DFT results

| crystal | space group | system | functional | remark | result | observed |
|---|---|---|---|---|---|---|
| U2N2S | P-3m1 | - | GGA-PBEsol | doubtful | ρ 11.52 g cm⁻³ | - |
| Sn4Ge2S3Te3 | P2/m | - | GGA-PBEsol | - | enthalpy of formation -0.21 eV atom⁻¹ | - |
| CaINSr | P-6m2 | - | GGA-PBEsol | without LO-TO splitting | highest-frequency Γ mode without LO–TO splitting 437 cm^-1 | - |
| Pt<sub>2</sub>RuSi<sub>3</sub>Ti<sub>3</sub> | P3m1 | - | MACE-MPA-0 (machine-learned potential) | - | compression modulus 135 GPa | - |
| Mg3STe2 | P3m1 | - | GAM | - | Θ<sub>D</sub> (elastic) 228.9 K | - |
| C4H5N2O3P | P21/c | at 2 GPa | rVV10 | - | m<sub>e</sub>* 2.39 m0 | - |
| CaGa2 | P6/mmm | - | MGGAC | - | average DOS within approximately ±0.2 eV of the Fermi level 0.371 states/eV per atom; mean magnitude of the group velocity on the Fermi surface 7.418 10⁵ m/s | - |
| TiWPt2Al4 | Pmm2 | -1% biaxial strain in the (001) plane | optB88-vdW | - | average DOS within approximately ±0.2 eV of the Fermi level 0.506 states/eV per atom | - |
| Al<sub>3</sub>AsN<sub>2</sub> | I-4m2 | -1.5% biaxial strain in the (001) plane | PET-OMAD-S (machine-learned potential) | - | volume per atom 13.6 Å³/atom | - |
| NbS<sub>4</sub>Ta<sub>2</sub> | Pm | - | GGA-PBEsol | - | calculated energy gap 0.00 eV | - |
| O<sub>2</sub>Ti | P3<sub>1</sub>21 | - | GW (G₀W₀@PBE) | - | calculated smallest direct gap 5.759 eV | O2Ti (anatase, I41/amd): smallest direct gap 3.5 eV |
| CdMnS<sub>2</sub> | Cm | +1% biaxial strain in the (100) plane, other dimensions held | GGA-PBEsol | doubtful | direction-averaged hole mass m<sub>h</sub> (harmonic mean) 0.646 m0 | - |